DFT results

At the r2SCAN-D4 on a saddle from the learned potential OrbMol-v2 level, the gas-phase silylation Pt(MeCp)(CH3)3 + SiH2Cl2 → Pt(SiHCl2)(MeCp)(CH3)2 + CH4 (remark: not checked against measurements; DFT didn't confirm this saddle) shows a TS electronic energy relative to the isolated reactants (singlet surface, step 1 of 2) of 99.3 kJ mol⁻¹.
According to r2SCAN-D4 on a saddle from the learned potential OrbMol-v2, the ligand redistribution NbI5(g) + Al(CH3)3(g) → Nb(CH3)I4(g) + Al(CH3)2I(g) (remark: not checked against measurements; DFT didn't confirm this saddle) has a TS electronic energy relative to the isolated reactants (singlet surface, step 1 of 2) of -40.7 kJ mol⁻¹.
According to ωB97M-V on a saddle from the learned potential OrbMol-v2, the insertion reaction HfF4 + SiCl2 → Hf(SiCl2F)F3 in the gas phase (remark: not checked against measurements; DFT didn't confirm this saddle) has a TS electronic energy relative to the isolated reactants (singlet surface, step 2 of 2) of -37.6 kJ mol⁻¹.
At the r2SCAN-D4 on a saddle from the learned potential OrbMol-v2 level, the insertion reaction Al(CH3)2Cl + SiF2 → Al(SiF2CH3)(CH3)Cl in the gas phase (remark: not checked against measurements; DFT didn't confirm this saddle) shows a saddle-point electronic energy on the singlet PES relative to the reactant asymptote of -47.9 kJ mol⁻¹.
According to r2SCAN-D4 on a saddle from the learned potential OrbMol-v2, the gas-phase oxidative addition MoCp2 + H2 → MoH2Cp2 (remark: not checked against measurements; DFT didn't confirm this saddle) has a saddle-point electronic energy on the singlet PES relative to the reactant asymptote of 38.8 kJ mol⁻¹.
According to r2SCAN-D4 on a saddle from the learned potential OrbMol-v2, gas-phase HCl activation by Pt(CH3)2 through oxidative addition to yield PtH(CH3)2Cl (remark: not checked against measurements; DFT didn't confirm this saddle) has a TS electronic energy relative to the isolated reactants (singlet surface, step 2 of 2) of -64.3 kJ mol⁻¹.
At the PW6B95-D3(BJ) on a saddle from the learned potential OrbMol-v2 level, the gas-phase ligand exchange MoO2Br2 + Al(N(CH3)2)3 → MoO2(N(CH3)2)Br + Al(N(CH3)2)2Br (remark: not checked against measurements; DFT didn't confirm this saddle) shows a TS electronic energy relative to the isolated reactants (singlet surface, step 2 of 2) of -108.5 kJ mol⁻¹.
At the PBE0-D3(BJ) on a saddle from the learned potential OrbMol-v2 level, the PtF5 + SiH3F abstraction channel of the gas-phase PtF6 + SiH3 reaction (remark: not checked against measurements; DFT didn't confirm this saddle; strong spin-orbit coupling is left out) shows an electronic energy of the doublet transition state relative to the separated reactants of -428.3 kJ mol⁻¹.